DFT results

Q: What does r²SCAN give for Mg5RhAg [P4/mmm]?
A: The reflectivity (450 nm) is 65 %, the reflectivity (550 nm) is 63 %, the reflectivity (633 nm) is 72 % and the reflectivity (650 nm) is 73 %.

Task: estimate the r²SCAN result for Y2MgPd4Ga3 [P-4m2].
Answer: reflectivity (450 nm) 36 %, reflectivity (550 nm) 58 %, reflectivity (633 nm) 67 % and reflectivity (650 nm) 68 %

Task: estimate the r²SCAN result for Y3Zn2Si4 [C2/m].
Answer: reflectivity (450 nm) 48 %, reflectivity (550 nm) 55 %, reflectivity (633 nm) 56 % and reflectivity (650 nm) 56 %

Q: What does r²SCAN give for Fe2AlSi [P4/mmm]?
A: The reflectivity (450 nm) is 41 %, the reflectivity (550 nm) is 50 %, the reflectivity (633 nm) is 46 % and the reflectivity (650 nm) is 45 %.

Task: estimate the r2SCAN+rVV10 result for CsVSe3 [C222_1].
Answer: reflectivity (450 nm) 25 %, reflectivity (550 nm) 33 %, reflectivity (633 nm) 37 % and reflectivity (650 nm) 37 %

Task: estimate the r²SCAN result for HfPd2Au4 [C2/m].
Answer: reflectivity (450 nm) 49 %, reflectivity (550 nm) 54 %, reflectivity (633 nm) 55 % and reflectivity (650 nm) 55 %

Q: What does r²SCAN give for Zr3NiRhAuZn3 [P-6]?
A: The reflectivity (450 nm) is 55 %, the reflectivity (550 nm) is 60 %, the reflectivity (633 nm) is 57 % and the reflectivity (650 nm) is 57 %.

Q: What does r²SCAN give for LaNi2GeP [I4mm]?
A: The reflectivity (450 nm) is 38 %, the reflectivity (550 nm) is 47 %, the reflectivity (633 nm) is 49 % and the reflectivity (650 nm) is 50 %.

Task: estimate the r2SCAN+rVV10 result for W3Te4 [R-3].
Answer: reflectivity (450 nm) 35 %, reflectivity (550 nm) 39 %, reflectivity (633 nm) 39 % and reflectivity (650 nm) 38 %

Task: estimate the r²SCAN result for Ca2Rh2As [C2/c].
Answer: reflectivity (450 nm) 45 %, reflectivity (550 nm) 50 %, reflectivity (633 nm) 54 % and reflectivity (650 nm) 54 %

Q: What does r²SCAN give for IrTeSe2 [P1]?
A: The reflectivity (450 nm) is 44 %, the reflectivity (550 nm) is 46 %, the reflectivity (633 nm) is 44 % and the reflectivity (650 nm) is 44 %.

Q: What does r²SCAN give for Ca4MgIn5 [P4/mmm]?
A: The reflectivity (450 nm) is 58 %, the reflectivity (550 nm) is 60 %, the reflectivity (633 nm) is 70 % and the reflectivity (650 nm) is 71 %.